* clean Ru(0001), reaction EtOH → OEt* + H* (by O-H scission; EtOH = ethanol), 1.01 nm² surface unit cell, gas-phase pressure of 10 Pa: transition-state theory on optB88-vdW//r2SCAN+rVV10 (remark: r2SCAN+rVV10 missed its lab check on sticking probabilities; with estimated vibrations) log10[k(250 °C)/s⁻¹] for the adsorbed precursor state reacting 7.5
* Cu2O(100) with 5.6 bridging OH/nm² (model of native copper oxide), reaction O-H* + Ru(EtCp)(dmpd) → O-Ru(dmpd)* + EtCpH (Ru(EtCp)(dmpd) = (2,4-dimethylpentadienyl)(ethylcyclopentadienyl)ruthenium), 1.43 nm² surface unit cell, gas-phase pressure of 10 Pa: transition-state theory on HSE06-D3(BJ)//r2SCAN+rVV10 (remark: r2SCAN+rVV10 missed its lab check on sticking probabilities; a higher saddle may lie on the way; crowded by its periodic images; with estimated vibrations) log10[k(250 °C)/s⁻¹] for the adsorbed precursor state reacting -7.5
* amorphous Si3N4 with 4.3×10¹⁴ cm⁻² NH2 and 4.3×10¹⁴ cm⁻² NH, reaction [C2H3O2]* + Ru(chd)(CO)3 → [C2H3O2]Ru(chd)(CO)2* + CO (Ru(chd)(CO)3 = tricarbonyl(1,3-cyclohexadiene)ruthenium) at a full inhibitor layer of acetic acid (bound by AcOH + NH2* → C2H3O2* + NH3; 4.3 per nm²), less one molecule per cell,, 1.16 nm² surface unit cell, gas-phase pressure of 10 Pa: transition-state theory on optB88-vdW//r2SCAN+rVV10 (remark: not checked against measurements; from a constrained structure, not a true saddle; its edge-sharing tetrahedra may be unusually reactive; one patch of a glass that a learned potential made; the slab has a lower form; with estimated vibrations) log10[k(250 °C)/s⁻¹] for the adsorbed precursor state reacting -4.1
* amorphous SiO2 with 4.1 OH per nm², reaction O-H* + HfCp2Me2 → O-Hf(C5H5)2Me* + CH4 (HfCp2Me2 = bis(cyclopentadienyl)dimethylhafnium) at a full inhibitor layer of acetic acid (bound by AcOH + OH* → C2H3O2* + H2O; 3.4 per nm²), 1.45 nm² cell, gas at 10 Pa: transition-state theory on rev-vdW-DF2//r2SCAN+rVV10 (remark: not checked against measurements; one patch of a glass that a learned potential made; the slab has a lower form; with estimated vibrations) log10[k(250 °C)/s⁻¹] for the adsorbed precursor state reacting -2.7
* non-crystalline HfO2 with 6.7 surface OH groups per square nanometer, reaction O-[C3H9Si]* + MoCl5 → O-MoCl4* + [C3H9Si]Cl at a full inhibitor layer of (dimethylamino)trimethylsilane (bound by SiMe3(NMe2) + H* → SiC3H9* + C2H7N; 2.5 per nm²), 1.19 nm² surface unit cell, gas-phase pressure of 10 Pa: transition-state theory on rev-vdW-DF2//r2SCAN+rVV10 (remark: not checked against measurements; an unconfirmed saddle; one patch of a glass that a learned potential made; other bonds change too; with estimated vibrations) log10[k(400 °C)/s⁻¹] for the adsorbed precursor state reacting 0.0
* clean TiN(100) surface, reaction [C6H5N]H* + Mo(NMe2)4 → [C6H5N]Mo(NMe2)3* + HNMe2 (Mo(NMe2)4 = tetrakis(dimethylamido)molybdenum) at a full inhibitor layer of aniline (bound by aniline → C6H6N* + ½ H2; 4.5 per nm²), less one molecule per cell,, 1.78 nm² surface unit cell, gas-phase pressure of 10 Pa: transition-state theory on rev-vdW-DF2//r2SCAN+rVV10 (remark: not checked against measurements; with estimated vibrations) log10[k(250 °C)/s⁻¹] for the adsorbed precursor state reacting -13.0
* amorphous Al2O3 with 7.2 OH per nm², reaction Mo(CO)6 → Mo(CO)5* + CO at a full inhibitor layer of acetic acid (bound by AcOH + OH* → C2H3O2* + H2O; 5.4 per nm²), 1.11 nm² cell, gas at 10 Pa: transition-state theory on rev-vdW-DF2//r2SCAN+rVV10 (remark: not checked against measurements; a surface atom is drawn up, over an unknown barrier; an unconfirmed saddle; one patch of a glass that a learned potential made; the reference layer relaxed to a lower form; the slab has a lower form; with estimated vibrations) log10[k(250 °C)/s⁻¹] for the adsorbed precursor state reacting -12.4
* clean Mo(110), reaction ZnEt2 → ZnEt* + Et* (ZnEt2 = diethylzinc), 1.12 nm² surface unit cell, gas-phase pressure of 10 Pa: transition-state theory on rev-vdW-DF2//r2SCAN+rVV10 (remark: this method missed its lab check on sticking probabilities; the saddle may be that of another motion) log10[k(250 °C)/s⁻¹] for the adsorbed precursor state reacting 12.4
* clean Cu(111), reaction Ta(NMe2)5 → Ta(NMe2)4* + NMe2* (Ta(NMe2)5 = pentakis(dimethylamido)tantalum) at a full inhibitor layer of acetylacetone (enol) (bound by Hacac → C5H7O2* + ½ H2; 2.7 per nm²), 1.48 nm² surface unit cell, gas-phase pressure of 10 Pa: transition-state theory on optB88-vdW//r2SCAN+rVV10 (remark: not checked against measurements; an unconfirmed saddle; the inhibitors move aside, over an unknown barrier; with estimated vibrations) log10[k(250 °C)/s⁻¹] for the adsorbed precursor state reacting -5.6
* clean W(110), reaction Hf(OtBu)4 → Hf(OtBu)3* + OtBu* (Hf(OtBu)4 = tetrakis(tert-butoxo)hafnium) at a full inhibitor layer of (dimethylamino)trimethylsilane (bound by SiMe3(NMe2) → SiC5H14N* + ½ H2; 2.0 per nm²), 1.48 nm² surface unit cell, gas-phase pressure of 10 Pa: transition-state theory on rev-vdW-DF2//r2SCAN+rVV10 (remark: not checked against measurements; from a constrained structure, not a true saddle; the inhibitors move aside, over an unknown barrier; with estimated vibrations) log10[k(250 °C)/s⁻¹] for the adsorbed precursor state reacting -27.6
* a-Si2N2O with NH2, OH and NH surface densities of 1.7, 3.4 and 3.4 nm⁻², reaction OH* + aniline → NHPh* + H2O, 1.18 nm² surface unit cell, gas-phase pressure of 10 Pa: transition-state theory on rev-vdW-DF2//r2SCAN+rVV10 (remark: this method missed its lab check on sticking probabilities; its edge-sharing tetrahedra may be unusually reactive; one patch of a glass that a learned potential made; the slab has a lower form; with estimated vibrations) log10[k(250 °C)/s⁻¹] for the adsorbed precursor state reacting -3.0